DFT results

GGA-PBEsol gives Zn2SnSiSb2P2 (P1) a hole effective mass (harmonic mean over directions) of 0.152 m_0, a shear modulus (VRH average) of 35.28 GPa, a Young's modulus (Voigt–Reuss–Hill average) of 89.49 GPa, a maximum zone-centre phonon frequency ω_max of the modelled cell of 436.8 cm^-1, an E_mix (ref. Zn₂SnSiP₄ and Zn₂SnSiSb₄, both I4̄) of 25.39 meV atom⁻¹ and a VRH Poisson's ratio of 0.268.